Computed values

Q: What does PBEsol ΔSCF on r²SCAN+rVV10 geometries give for a C atom (bonded to 3 H and N; one of 4 alike) of intact adsorbed Hf(NEtMe)4 on structurally distorted (100)-oriented cubic TaN with a bare surface (coverage 0.65 per nm²) (remark: not checked against measurements; the thin slab distorts; the surface is metastable, as it has a lower form; the slab is probably too thin, so it may be 0.4 eV off; the hole is probably overscreened in this small cell)?
A: The core-level C 1s binding-energy shift (relative to C bonded to 3 H and N in gaseous Hf(NEtMe)4, a mean over 4 such atoms, after adding the adsorbate-free surface's work function) is -1.22 eV.

Task: estimate the r²SCAN+rVV10 result for the band of the in-plane vibration of H bonded to three Mo (mixed with the bend of CH bonded to two C and Mo; the higher in wavenumber of 2 such; one mode per cell) at the reacting site after the step C5H5* → C5H4* + H* (earlier: Cp is adsorbed alone) on clean (110) surface of molybdenum (1.1 nm² cell) (remark: the product may have lower forms).
Answer: fraction of the band's vibrational character from the assigned motion 47 %

Q: What does r²SCAN+rVV10 give for rock salt GaN with Mg on 8.33% of the cation sites and Sn on 8.33% of the cation sites (stress-free, one quasi-random Ga40Mg4Sn4N48 cell)?
A: The effective coordination number of Ga is 5.9, the d_mean(Ga), bond length is 2.113 angstrom, the effective coordination number of Sn is 6.0, the d_mean(Sn), bond length is 2.153 angstrom, the effective coordination number of Mg is 5.9 and the d_mean(Mg), bond length is 2.195 angstrom.

Task: estimate the r²SCAN on HSE06 geometries result for Ga-site Zn paired with Ga-site Mg in gallium(III) nitride (charge 0, spin 1, about Cs symmetry, nucleus: Ga with 4 N at 1.94 to 1.95 Å, 4.91 Å from the atom with the most spin, mean of 2 alike) (remark: probably depends on the cell's size; the isotropic part lacks core polarization; in a test radical the isotropic part was over 25% off the all-electron value).
Answer: gallium-69 contact hyperfine constant -22.2 MHz and ⁶⁹Ga anisotropic hyperfine parameter b (A∥ = a + 2b) 1.05 MHz

Task: estimate the PBEsol result for the band of the skeletal bend at Hf bonded to six O (mixed with the skeletal bend at Hf bonded to Cl and six O; antisymmetric Hf-O stretch of OH bonded to two Hf; one mode per cell) at the reacting site after the step O-H* + O-HfCl3* → (O)2HfCl2* + HCl (earlier: HfCl4 binds at O-H and loses Cl as HCl) on amorphous HfO₂ with a surface OH density of 6.7 nm⁻² (1.2 nm² cell) (remark: not checked against measurements; one small patch, and a learned potential made the glass; the product may have lower forms; less sure, as it couples to atoms that were held).
Answer: IR intensity per cell with the field normal to the surface 2.2 km/mol

Task: estimate the PBEsol result for the band of the O-H stretch of hydrogen-bonded OH bonded to Ga and In (one mode per cell) at the reacting site before the step O-SiH3* + H2O → O-SiH2(OH)* + H2 (earlier: SiH3(NiPr2) binds at O-H and loses NiPr2 as HNiPr2) on amorphous InGaZnO₄ with a surface OH density of 6.9 nm⁻² (1.2 nm² cell) (remark: not checked against measurements; one small patch, and a learned potential made the glass).
Answer: IR intensity per cell with the field normal to the surface 9.7 km/mol

Q: What does r²SCAN give for a Ga atom (bonded to 4 O and 1 H; to 5 O without the defect; 1.95 Å from the defect) at an O vacancy holding one H (charge +1; as H on metal; the missing O was bonded to 3 Ga; nearest metals Ga at 1.7 Å, Ga at 2.1 Å, Ga at 3.0 Å, Ga at 3.0 Å and Zn at 3.1 Å) in amorphous Ga-Zn oxide (Ga:Zn = 2:1) (remark: such values missed their lab check; a learned potential made the glass)?
A: The gallium-71 quadrupolar coupling C_Q is 30.4 MHz and the EFG asymmetry parameter η is 0.70.

Q: What does r²SCAN-D4/SMD//B3LYP-D4 give for the splitting of the silicon model compound Si(SiH₃)F₂-SiH₃ at the Si-Si bond by the OH⁻ anion in water (no further explicit waters, etchant at 1 mol/L, associative path) (remark: this method missed its lab check; the change with temperature is unreliable; with so few waters the barrier may be far off)?
A: The log10 of the Eyring rate constant per bond (s⁻¹) at 80 °C and 1 M etchant is 7.7.

Task: estimate the HSE06 (partly with r²SCAN force constants) + T-matrix and Boltzmann transport result for Ni on In's site in bixbyite In2O3 (Ia-3) (S6-symmetric In site, charge -1, 2 unpaired electrons, no free-carrier scattering, 1e20 defects/cm³) (remark: the same calculation in r2SCAN missed its lab check on dopants that give free carriers; leaves out scattering by the defect's spin or reorientation).
Answer: lattice thermal conductivity at 300 K with defect scattering from the mass difference only 12.5 W/m·K

Q: What does r²SCAN+rVV10 give for a single W adatom on Ru(0001) with Au in a quarter of its top layer (remark: this method missed its lab check on metal adatoms; the slab's magnetism may be an artefact; the added element's arrangement is assumed)?
A: The E_ads (vs. isolated atom, negative = bound) is -6.921 eV.

Task: estimate the harmonic transition-state theory on rev-vdW-DF2 result for the reaction IrCp(CO)2* → IrCp(CO)* + CO* on Ir(111) precovered with 5.6 NH per nm² (1.61 nm² cell) (remark: this method missed its lab check on clean surfaces' barriers; the layer rearranges into a lower form than its reference; the layer has a lower arrangement that the search missed; counts from the reactant's rearranged layer; the top may be too high, as its layer is in a higher form than the reactant's; the search may have missed a lower arrangement of the layer; may be too fast, as any rise to the separated fragments isn't counted).
Answer: log₁₀ of the forward rate constant k_f (s⁻¹) at 200 °C 6.1, log₁₀ of the forward rate constant k_f (s⁻¹) at 300 °C 7.2 and log₁₀ of the forward rate constant k_f (s⁻¹) at 400 °C 8.0

Q: What does PBEsol give for Sb migration by the interstitial mechanism in rhombohedral LaAlO3 (R-3c) (path: the lowest for long-range travel, charge +3) (remark: rough, as the host's stress is far from linear; a rival form or path lies close; an unconfirmed saddle; not checked against measurements)?
A: The ΔP_min, lowest principal value of the transition-state elastic dipole tensor less the orientational average of the ground-state one (P > 0 for expansion) is 0.3 eV, the middle eigenvalue of ΔP = P_saddle − ⟨P_ground state⟩, with ⟨ ⟩ the average over orientations (positive for lattice expansion) is 6.1 eV and the max. principal value of the migration dipole tensor, transition state minus orientational average of the ground state (> 0 for expansion) is 12.9 eV.

Q: What does HSE06 give for GaN (wurtzite), Cr content 8.33% of cation sites (stress-free, one quasi-random Ga44Cr4N48 cell, single domain) (remark: not checked against measurements)?
A: The e33 is 0.84 C m⁻², the e31 is -0.43 C m⁻², the e15 is -0.21 C m⁻² and the substrate-clamped piezoelectric coefficient (e31,f) is -0.69 C m⁻².

Task: estimate the r²SCAN result for Pt on Zr's site in monoclinic ZrO2 (P21/c) (net spin 0 μB at charge -2 and 1 μB at charge -3) (remark: one charge is never the lowest (negative U); one charge would lose its carrier to a band; the host also self-traps holes; such values missed their lab check).
Answer: photoluminescence linewidth at 0 K for recombination of a valence-band hole with the defect in charge state -3 0.62 eV

Q: What does r²SCAN ΔSCF on HSE06 geometries give for a Zn atom (bonded to 4 O at 2.00 to 2.05 Å; bonded to the added O; 5.9 Å into the amorphous InGa3Zn2O8 from the interface) at interstitial O (charge -2; 6.5 Å into the amorphous InGa3Zn2O8 from the interface) in a stack of amorphous InGa₃Zn₂O₈ capped with amorphous Al₂O₃ (remark: atoms' shifts narrowly missed their lab check; one small model of the interface; includes a wider rearrangement of the stack; atoms move off their sites)?
A: The Zn 2p binding energy shift relative to the average inside the defect-free amorphous InGa₃Zn₂O₈ is -0.04 eV.

Q: What does HISS give for a vacant Si site near the interface between a SiO₂ overlayer and Si₀.₅Ge₀.₅(001) constrained to the in-plane lattice of Si (4.9 Å into the Si0.5Ge0.5 from interface 1, at a site bonded to 2 Ge + 2 Si, Fermi level at the VBM of Si0.5Ge0.5, against Si) (remark: one site in one model; not checked against measurements)?
A: The E_f (q = +1) is 4.04 eV.

Q: What does HSE06 give for an O atom (bonded to 3 Al at 1.79 to 1.85 Å; 2.5 Å from the defect's centre; 1.0 Å into the amorphous Al2O3 from the interface at the N face (000-1) of GaN) at an N vacancy (charge +3; 0.9 Å into the GaN from the interface at the N face (000-1) of GaN) in a stack of Al₂O₃/GaN(0001) interface (remark: one small model of the interface; the glass has partly ordered)?
A: The ground-state IAO charge of O is -0.88 e.

Task: estimate the RPBE result for SnCu₃ (Pmmn, orthorhombic) (D0a structure, axes b < c < a, in shear on (010) along [100], other stresses relaxed).
Answer: true stress in shear at 1.4% strain 0.69 GPa, true stress in shear at 3.5% strain 1.64 GPa, true stress in shear at 7% strain 2.93 GPa, true stress in shear at 10.5% strain 3.99 GPa, true stress in shear at 14% strain 4.37 GPa and true stress in shear at 16.3% strain 4.42 GPa

Task: estimate the r²SCAN+rVV10 result for the reaction O-H* + O-HfCl3* → (O)2HfCl2* + HCl (later ligand exchange; following O-H* + HfCl4 → O-HfCl3* + HCl; the grafted Hf is bonded to two O and one OH of the surface) on amorphous Ta2O5 with 4.7 OH per nm² (1.27 nm² cell) (remark: not checked against measurements; may be largely strain; one patch of a glass that a learned potential made).
Answer: energy change of reaction, final state = separated products 1.15 eV, E_rxn, adsorbed final state, no desorption 0.84 eV and E_des (product) 0.31 eV

Q: What does ωB97M-V/SMD//B3LYP-D4 give for the first intermediate in the aqueous oxidation of the Si-Si bond of Si(OH)3-SiH(SiH3)2 (a cluster model of silicon) by peracetic acid (3 further explicit waters, etchant at 1 mol/L, multistep oxidation; at this point: adduct)?
A: The Si-Si WBO (bond to leaving group) is 0.81, the charge of the central Si in Knizia's intrinsic atomic orbital scheme is 1.54 e and the intrinsic atomic orbital (IAO) charge of the departing silicon is -0.08 e.

Q: What does optB88-vdW//rev-vdW-DF2 give for TaI adsorbed on Al-terminated Al₃Ta(110) precovered with 9.3 C per nm² (1.4 nm² cell) (remark: the same calculation in rev-vdW-DF2 missed its lab check on clean surfaces; the surface itself rearranges; the layer rearranges into a lower form than its reference; the layer has a lower arrangement that the search missed; the search may have missed a lower arrangement of the layer; may include a further rebuilding of the surface)?
A: The formation energy w.r.t. Ta(s) + HI(g) + H₂(g) is -2.40 eV and the E_ads − E_ads(clean surface), positive if weaker is -2.06 eV.

Task: estimate the r²SCAN+rVV10 result for Pb single atom on a free-standing 1H-MoSe₂ monolayer with a single O-for-Se substitution in the top Se layer (at the transition state for passing through).
Answer: ΔE_def(sheet) 6.47 eV

Q: What does r²SCAN give for the In–vacancy pair moving on the Ti sublattice in Ti₂CN (I4₁/amd, tetragonal) (an ordered alloy) (remark: not checked against measurements; activation energies built on it missed their lab check)?
A: The 3D migration barrier is 4.26 eV and the energy of the highest solute–vacancy exchange transition state above the lowest-energy solute–vacancy pair is 2.06 eV.

Q: What does HSE06 give for Zn-site Ag in zinc(II) oxide (in its lowest form at each charge) (remark: not checked against measurements)?
A: The lowest principal value of the elastic dipole tensor for q = +1, E_F = E_VBM (positive = expansive) is 4.8 eV, the second-largest principal value of the elastic dipole tensor P_ij at q = +1 with the Fermi level at the valence band edge (positive sign for expansion) is 6.5 eV and the maximum eigenvalue of the elastic dipole tensor P_ij for q = +1 and E_F = E_VBM (positive = expansive) is 11.1 eV.

Task: estimate the PBEsol on HSE06 geometries result for Os on Al's site in wurtzite AlN (P63mc) (charge +2, spin 1/2, about Cs symmetry, nucleus: Os with 4 N at 1.87 to 2.01 Å, part of the defect and with the most spin) (remark: transition-metal guests' couplings missed their lab check; the orbital term is left out, and may be large; the isotropic part lacks core polarization).
Answer: b(¹⁸⁹Os) (with A∥ = a + 2b) -69.5 MHz

Q: What does detailed balance with unit sticking on rev-vdW-DF2 give for Al(EtCp)Cl2 adsorbed on Al-terminated Ni2Al3(10-11) (remark: this method missed its lab check on binding energies)?
A: The log10 of the rate constant for desorption in s⁻¹ at 200 °C is -9.2, the log10 of the rate constant for desorption in s⁻¹ at 300 °C is -4.6 and the log10 of the rate constant for desorption in s⁻¹ at 400 °C is -1.4.

Task: estimate the HSE06 result for C-site S paired with Si-site Be in 4H-carborundum (4H polytype, charge +1, spin 1/2, on the hexagonal site of Si and the quasi-cubic site of C, about C1 symmetry, nucleus: S with 1 Be at 2.09 Å and 3 Si at 2.17 to 2.19 Å, part of the defect, 3.08 Å from the atom with the most spin) (remark: the isotropic part lacks core polarization).
Answer: ³³S hfcc a_iso 4.49 MHz and dipolar part T of the ³³S hyperfine tensor (A∥ = A_iso + 2T) 3.20 MHz

Task: estimate the r²SCAN result for an In atom (bonded to 5 O; 3.22 Å from the defect) at interstitial H (charge +1; as a hydroxyl; nearest metals In at 2.7 Å, Zn at 2.7 Å, In at 2.8 Å, In at 2.9 Å and In at 3.2 Å) in amorphous In-Zn oxide (In:Zn = 5:1) (remark: such values missed their lab check, which had only other elements; a learned potential made the glass; includes a lasting rearrangement of the glass).
Answer: ¹¹⁵In NMR quadrupolar coupling parameter C_Q 136 MHz and EFG asymmetry parameter η 0.58

Q: What does CCSD(T)//ωB97X-D3(BJ) give for gaseous GaBr3(OMe2) (name: tribromo(dimethyl ether)gallium) (remark: not checked against measurements)?
A: The IP_vert is 10.19 eV, the adiabatic IP is 9.52 eV, the adiabatic electron affinity (AEA) with the anion as a loose complex of fragments is 1.20 eV and the negative-ion vertical detachment energy (ion made up of loosely held fragments) is 3.33 eV.

Task: estimate the r²SCAN result for an O atom (bonded to 3 In; to 4 In without the defect; 2.38 Å from the defect) at an O vacancy holding one H (charge +1; as H on metal; the missing O was bonded to 4 In; nearest metals In at 2.0 Å, In at 2.5 Å, In at 2.6 Å, In at 3.4 Å and In at 4.2 Å) in amorphous In-Ga-Zn oxide (In:Ga:Zn = 10:1:1) (remark: not checked against measurements; a learned potential made the glass; without the cell's charged background, about 0.2 eV higher per unit of positive charge; with the core hole its sign may differ).
Answer: initial-state contribution to the O 1s binding energy shift from the average over O atoms in the defect-free film 0.35 eV and initial-state O 1s core-level shift (CLS) from the same atom's binding energy in the pristine structure -0.24 eV

Q: What does r²SCAN give for an O interstitial defect paired with an O interstitial defect in β-trisilicon tetranitride (net spin 1 μB at charge -1 and 0 μB at charge -2) (remark: such values missed their lab check)?
A: The effective phonon energy at charge -1, -1/-2 configuration coordinate is 37 meV, the Franck–Condon relaxation energy in charge state -2 after a vertical transition from charge state -1 is 1.42 eV, the Huang–Rhys factor S for relaxation in charge state -2 from the geometry of charge state -1 is 32, the effective phonon energy at charge -2, -1/-2 configuration coordinate is 40 meV and the PL FWHM (0 K, electron capture, initial charge -1) is 0.57 eV.

Q: What does HSE06 ΔSCF give for an O atom (bonded to 1 Si at 1.65 Å, 1 Hf at 2.14 Å and 1 Zr at 2.25 Å; 2.8 Å from the defect's centre; 0.8 Å into the amorphous SiO2 from the SiO2/Hf0.5Zr0.5O2 interface nearest the channel's lower face) at an O vacancy (charge 0; 0.1 Å into the amorphous SiO2 from the SiO2/Hf0.5Zr0.5O2 interface nearest the channel's lower face) in a stack of Hf₀.₅Zr₀.₅O₂/SiO₂/Si(001) (remark: atoms' shifts narrowly missed their lab check; one small model of the interface)?
A: The defect-induced shift in the O 1s binding energy of the same atom is 0.01 eV.